Calculated properties

formula	symmetry	system	theory	remark	result
LiH	Fm-3m	-	GW (G0W0 from PBE)	-	calculated band gap 4.81 eV
MoVS$_{4}$ (molybdenum vanadium sulfide)	P$\bar{6}$m2, hexagonal	-	r2SCAN meta-GGA	-	D(E) averaged from about 0.2 eV below to about 0.2 eV above E$_{F}$ 0.137 states/eV per atom; spin polarization around the Fermi energy -53.44 %; maximum local spin moment 0.851 Bohr magnetons
ordered In$_{1.5}$Ga$_{0.5}$O$_{3}$	R$\bar{3}$, rhombohedral	R$\bar{3}$ atomic arrangement with 12% mixed pairs	WC	doubtful: it includes the strain energy of another functional's geometry	energy relative to the R3 ordering 8.889 meV atom⁻¹
intermetallic TiNbMo$_{2}$	Imm2, orthorhombic	-	DFT (PBEsol)	-	a 3.157 Å; length of lattice vector b 4.418 Å; lattice parameter c 9.106 Å; mass density 8.700 g/cm3; mean nearest-neighbor separation 2.692 Å